Simulation summary

Compound; Symmetry; Case; Method; Remark; Result
a-InGaZnO₄ cooled at a rate of 3 × 10¹² K/s; -; "Ga atom (with a share of the trapped electrons; neighbours O at 1.86, 1.90 and 1.97 Å; nearest metal In at 2.72 Å; 3.58 Å from the defect) at interstitial H (charge -1; as a hydroxyl; nearest metals Ga at 2.6 Å, Ga at 2.6 Å, Zn at 3.1 Å, Zn at 3.1 Å and Zn at 3.2 Å)"; HSE06 ΔSCF on r2SCAN geometries; "not checked against measurements; a learned potential made the glass; metals trap two of the electrons, and in HSE06 such forms are almost never as stable as charge +1; includes a lasting rearrangement of the glass; without the cell's charged background, about 0.2 eV higher per unit of positive charge"; Ga 2p binding energy relative to the average for gallium in the defect-free film -0.22 eV
two-atom system of uncharged K and Cd in free space; -; lowest electronic state found, relative to the separated-atom limit; scalar-relativistic LDA; not checked against measurements; "interatomic potential at 0.6 Å 945.6 eV; interatomic potential at 0.7 Å 552.4 eV; interatomic potential at 0.8 Å 330.0 eV; interatomic potential at 0.9 Å 206.4 eV; interatomic potential at 1 Å 134.6 eV; interatomic potential at 1.1 Å 90.27 eV"
uncovered Ru(0001) compared with a SiOCH surrogate, methylated amorphous SiO₂ carrying 2.8 Si-bound CH₃ and 1.4 OH per nm²; -; "initial uptake of (2,4-dimethylpentadienyl)(ethylcyclopentadienyl)ruthenium after the inhibitor acetylacetone (enol) (100 Pa; a full layer wherever it stays), precursor partial pressure 10 Pa"; transition-state theory on r2SCAN+rVV10 (no better than guessing on published processes); "this method missed its lab check on sticking probabilities; first steps on ideal surfaces, not a film's selectivity; one patch of a glass that a learned potential made; the limits are for a further step that takes 1 s or no time; the slab may have a lower form; this approach missed its lab check on selectivity; uptake on Ru(0001) may be too high; uptake on SiOCH may be too low"; "lower bound on the uptake rate on Ru(0001) relative to that on SiOCH at 150 °C, as log10 -0.9; upper limit of log10 of the uptake rate on Ru(0001) over that on SiOCH at 150 °C 0.6"
reaction Ir(EtCp)(cod)* → Ir(cod)* + (EtCp)* on Ir(111) precovered with 1.2 (EtCp) per nm²; -; 1.61 nm² cell, cod: 1,5-cyclooctadiene; optB88-vdW//rev-vdW-DF2; "the same calculation in rev-vdW-DF2 missed its lab check on clean surfaces' barriers; the barrier may be too high, as the path starts above the reactants' lowest state; the saddle is mainly another motion than the bond's breaking; it binds differently on the clean surface; the clean surface's value is doubtful"; difference in gas-referenced transition-state energy between the covered and clean surfaces (covered − clean) 0.26 eV
wurtzite GaN containing 50 at.% yttrium relative to total cations; -; zero external stress, random alloy modelled by one Ga₂₄Y₂₄N₄₈ SQS; DFT-r2SCAN; the same calculation in r2SCAN+rVV10 missed its lab check; "high-frequency dielectric constant perpendicular to the c axis 6.04; ε∞ (E ∥ c) 6.12"
α-quartz SiO2; P3221; C on Si's site next to Ge on Si's site, charge 0, C1 symmetry, local vibrational mode: the 3rd highest of 5, in a phonon gap; RPBE at r2SCAN's lattice; its lab check passed, but had no case like this; harmonic frequency ω 918 cm⁻¹
gas-phase reaction ScBr3 + H2O → ScBr2(OH) + HBr; -; -; transition-state theory on CCSD(T)//PBE0-D3(BJ); "not checked against measurements; the saddle lies below the separated products; the reactants first form a complex; the barrier from the reactants' complex may be much higher"; "base-10 logarithm of the per-molecule reaction rate in s⁻¹ at 200 °C and p(co-reactant) = 100 Pa 5.0; base-10 logarithm of the per-molecule reaction rate in s⁻¹ at 300 °C and p(co-reactant) = 100 Pa 5.5; base-10 logarithm of the per-molecule reaction rate in s⁻¹ at 400 °C and p(co-reactant) = 100 Pa 5.8"
amorphous In-Ga-Zn oxide (In:Ga:Zn = 2:1:3); -; "O atom (bonded to 1 In and 3 Zn; 2.69 Å from the defect) at an O vacancy holding one H (charge -1; as H on metal; the missing O was bonded to 2 In and 2 Zn; nearest metals Zn at 1.9 Å, In at 1.9 Å, Zn at 2.3 Å, In at 2.6 Å and Zn at 3.7 Å)"; HSE06 on r2SCAN geometries; "such values missed their lab check; a learned potential made the glass; it may ionize in a larger cell; metals trap two of the electrons, and in HSE06 such forms are almost never as stable as charge +1"; ¹⁷O quadrupole coupling C_Q (eQV_zz/h) -2.14 MHz
Si(111), with one H on each top Si atom; -; recoil ejection of SiH from the surface, kick 25° from the outward normal at a random open azimuth to the group SiH as a whole, which has 3 Si-Si bonds to the surface and whose Si lies 1.50 Å below the highest atom, 1.15 nm² cell at 0 K; r2SCAN molecular dynamics; this method missed its lab check on differences between elements' cohesive energies; "recoil energy at the ejection threshold 9.77 eV; recoil threshold in units of the frozen-atom removal energy 1.41"
gaseous Cr(PF3)2⁺; -; sextet, cation of: bis(trifluorophosphine)chromium; ωB97X-D3(BJ); -; zero-point energy E_ZP 0.568 eV
Al3Li; Pm-3m; Al on Li's site paired with one Li vacancy; RPBE; the same calculation in r2SCAN missed its lab check on diffusion in compounds; E_f,eff (300 °C, stoichiometric composition) 0.80 eV
hexagonal SiC; P6₃mc; 4H, relaxed (pure) shear in the (0001)[1-100] system; DFT-r2SCAN; -; "d(Si–C) of the most stretched bond at shear strain γ = 17.5% 1.927 Å; d(Si–C) of the most stretched bond at shear strain γ = 21% 1.948 Å; d(Si–C) of the most stretched bond at shear strain γ = 24.5% 1.978 Å; d(Si–C) of the most stretched bond at shear strain γ = 28% 2.021 Å; d(Si–C) of the most stretched bond at shear strain γ = 28.9% 2.047 Å; d(Si–C) of the most stretched bond at shear strain γ = 29.3% 2.084 Å"